First-principles data

La<sub>2</sub>RhZn<sub>7</sub> [P-4m2, #115] by r²SCAN => CIE 1976 lightness 82, a* coordinate in CIELAB color space 3, yellowness (b*) 3, chroma C* 4
Tl2PaSn2S6 [C2/m] by r²SCAN+rVV10 => CIE 1976 lightness 59, a* coordinate in CIELAB color space 7, yellowness (b*) -10, chroma C* 12
Sc<sub>3</sub>RhAg<sub>2</sub> [Cmmm, #65] by r²SCAN => CIE 1976 lightness 68, a* coordinate in CIELAB color space 10, yellowness (b*) 9, chroma C* 13
NbV<sub>3</sub>Ga<sub>2</sub> [C2/m, #12] by r²SCAN => CIE 1976 lightness 79, a* coordinate in CIELAB color space 1, yellowness (b*) 0.00, chroma C* 1
La2MgIr2Al [Ibam] by r²SCAN => CIE 1976 lightness 76, a* coordinate in CIELAB color space 3, yellowness (b*) -4, chroma C* 5
MgTa<sub>2</sub>Ru<sub>5</sub>B<sub>2</sub> [P4/mbm, #127] by r²SCAN => CIE 1976 lightness 78, a* coordinate in CIELAB color space -2, yellowness (b*) 0.00, chroma C* 2
Ta<sub>3</sub>Mn<sub>2</sub>Fe [P4/mmm, #123] by r²SCAN => CIE 1976 lightness 80, a* coordinate in CIELAB color space -1, yellowness (b*) -1, chroma C* 1
Hf2ZrIr [P4/mmm] by r²SCAN => CIE 1976 lightness 81, a* coordinate in CIELAB color space 0.00, yellowness (b*) 6, chroma C* 6
La<sub>2</sub>Pd<sub>4</sub>Si<sub>3</sub>P [P4mm, #99] by r²SCAN => CIE 1976 lightness 72, a* coordinate in CIELAB color space 0.00, yellowness (b*) 2, chroma C* 2
MgNiZn<sub>3</sub> [P1, #1] by r²SCAN => CIE 1976 lightness 82, a* coordinate in CIELAB color space 1, yellowness (b*) -3, chroma C* 3
ScAuSi [P-6m2] by r²SCAN => CIE 1976 lightness 77, a* coordinate in CIELAB color space 1, yellowness (b*) 0.00, chroma C* 1
Zr<sub>3</sub>Ag<sub>2</sub>Ga<sub>4</sub> [C2/m, #12] by r²SCAN => CIE 1976 lightness 75, a* coordinate in CIELAB color space 1, yellowness (b*) 3, chroma C* 3
Sr<sub>3</sub>Au<sub>2</sub>Sn<sub>3</sub> [Cmcm, #63] by r²SCAN => CIE 1976 lightness 76, a* coordinate in CIELAB color space 0.00, yellowness (b*) -3, chroma C* 3
MoAl [Fd-3m, #227] by r²SCAN => CIE 1976 lightness 76, a* coordinate in CIELAB color space 11, yellowness (b*) 2, chroma C* 11
CeCo2Ge2 [I4/mmm] by r²SCAN => CIE 1976 lightness 71, a* coordinate in CIELAB color space 4, yellowness (b*) 6, chroma C* 7
ZrPdCuIn [F-43m, #216] by r²SCAN => CIE 1976 lightness 70, a* coordinate in CIELAB color space 6, yellowness (b*) 2, chroma C* 6
BaAu<sub>3</sub>Sn [P4/nmm, #129] by r²SCAN => CIE 1976 lightness 76, a* coordinate in CIELAB color space 3, yellowness (b*) 3, chroma C* 4
MgNbAu<sub>2</sub> [P4/mmm, #123] by r²SCAN => CIE 1976 lightness 79, a* coordinate in CIELAB color space 2, yellowness (b*) 5, chroma C* 6
La<sub>2</sub>PtAuGe<sub>4</sub> [Amm2, #38] by r²SCAN => CIE 1976 lightness 77, a* coordinate in CIELAB color space -1, yellowness (b*) 2, chroma C* 2
Ca<sub>2</sub>MgAu<sub>4</sub>Sn<sub>3</sub> [P-4m2, #115] by r²SCAN => CIE 1976 lightness 77, a* coordinate in CIELAB color space 3, yellowness (b*) -1, chroma C* 3
Y<sub>4</sub>C<sub>5</sub> [Pbam, #55] by r²SCAN => CIE 1976 lightness 62, a* coordinate in CIELAB color space 0.00, yellowness (b*) 1, chroma C* 1
Ca2InGe2 [P4/mbm] by r²SCAN => CIE 1976 lightness 75, a* coordinate in CIELAB color space 0.00, yellowness (b*) -2, chroma C* 2
Pd<sub>9</sub>InBi<sub>2</sub> [P4/mmm, #123] by r²SCAN => CIE 1976 lightness 85, a* coordinate in CIELAB color space 0.00, yellowness (b*) 1, chroma C* 1
SrPtAuIn<sub>2</sub> [P4/nmm, #129] by r²SCAN => CIE 1976 lightness 87, a* coordinate in CIELAB color space -5, yellowness (b*) 8, chroma C* 9
Pt2InGe2 [C2/m] by r²SCAN => CIE 1976 lightness 79, a* coordinate in CIELAB color space -2, yellowness (b*) 3, chroma C* 4
Ca2Pt3InSi4 [P-4m2] by r²SCAN => CIE 1976 lightness 74, a* coordinate in CIELAB color space 7, yellowness (b*) 11, chroma C* 13
La2NiPt3Al4 [P-4m2] by r²SCAN => CIE 1976 lightness 79, a* coordinate in CIELAB color space 0.00, yellowness (b*) 8, chroma C* 8
NiIr<sub>2</sub>Ge<sub>4</sub> [C2/m, #12] by r²SCAN => CIE 1976 lightness 76, a* coordinate in CIELAB color space 0.00, yellowness (b*) 4, chroma C* 4
V<sub>4</sub>ReRu [P4/mmm, #123] by r²SCAN => CIE 1976 lightness 81, a* coordinate in CIELAB color space -1, yellowness (b*) -1, chroma C* 1
MnCo<sub>2</sub>Al<sub>4</sub> [R-3m, #166] by r²SCAN => CIE 1976 lightness 74, a* coordinate in CIELAB color space 3, yellowness (b*) 9, chroma C* 10
Ca2Pt4SnSi3 [P-4m2] by r²SCAN => CIE 1976 lightness 83, a* coordinate in CIELAB color space -1, yellowness (b*) 12, chroma C* 12
Mg5PtAu4 [P4/mmm] by r²SCAN => CIE 1976 lightness 94, a* coordinate in CIELAB color space 0.00, yellowness (b*) 2, chroma C* 2